First-principles data

rhombohedral Hf5N4 (R-3m, no. 166), Cd at infinite dilution
functional: r2SCAN
enthalpy of solution of Cd: 1.60 eV
dissolution energy of cadmium at saturation: 1.60 eV
ΔV per Cd atom: 2.6 Å^3

orthorhombic Nb2B3 (Cmcm, no. 63), Cd at infinite dilution
functional: r2SCAN
enthalpy of solution of Cd: 2.74 eV
dissolution energy of cadmium at saturation: 2.74 eV
ΔV per Cd atom: 2.6 Å^3